Computed values

[r²SCAN] m-HfO2, Ir interstitial, overall spin moment 0 μB when the defect charge is +1, 1 μB when it is 0 (remark: one charge is never the lowest (negative U)): ΔQ (+1/0) = 6.53 amu^½ Å, maximum atomic displacement between charge states +1 and 0 = 0.45 Å
[r²SCAN] diamond cubic Si, Nb interstitial, overall spin moment 2 μB when the defect charge is +1, 1 μB when it is 0: ΔQ (+1/0) = 0.98 amu^½ Å, maximum atomic displacement between charge states +1 and 0 = 0.07 Å
[HSE] wurtzite GaN, N vacancy, overall spin moment 1 μB when the defect charge is +2, 0 μB when it is +1 (remark: one charge is never the lowest (negative U)): ΔQ (+2/+1) = 3.50 amu^½ Å, maximum atomic displacement between charge states +2 and +1 = 0.22 Å
[HISS] α-quartz SiO2 (P3_221), Sn–Mg complex (Sn(Si)–Mg(Si)), spin-polarized, total moment 2 μB at charge state +2 and 1 μB at charge state +1, not the lowest-energy structure but a metastable one at charge state +1 (remark: it has rearranged away from the named sites; the same atoms are lower as another defect): ΔQ (+2/+1) = 2.82 amu^½ Å, maximum atomic displacement between charge states +2 and +1 = 0.26 Å
[r²SCAN] 3C-SiC, Si vacancy, spin-polarized, total moment 0 μB at charge state 0 and 1 μB at charge state -1, not the lowest-energy structure but a metastable one at charge state -1 (remark: the spin is unsure; may be a broken-symmetry spin state): ΔQ (0/-1) = 0.65 amu^½ Å, maximum atomic displacement between charge states 0 and -1 = 0.05 Å
[HISS] beta-Si3N4, interstitial Si, overall spin moment 0 μB when the defect charge is +2, 1 μB when it is +1: ΔQ (+2/+1) = 2.68 amu^½ Å, maximum atomic displacement between charge states +2 and +1 = 0.42 Å
[r²SCAN] monoclinic InGaZnO4 (P2/m), vacancy–N complex (V(O)–N(O)), ordered cation sublattice, sites O(2 Ga + 2 Zn, d̄ = 2.03 Å) and O(3 In + 1 Zn, d̄ = 2.12 Å), M = 0 μB at q = +3 and 1 μB at q = +2 (remark: one charge is never the lowest (negative U); the pair isn't bound at some charges; an unsure charge correction; one charge would lose its carrier to a band): ΔQ (+3/+2) = 9.88 amu^½ Å, maximum atomic displacement between charge states +3 and +2 = 1.59 Å
[HISS] alpha-Al2O3 (R-3c), Os substituting for Al, overall spin moment 3 μB when the defect charge is +2, 2 μB when it is +1: ΔQ (+2/+1) = 0.98 amu^½ Å, maximum atomic displacement between charge states +2 and +1 = 0.09 Å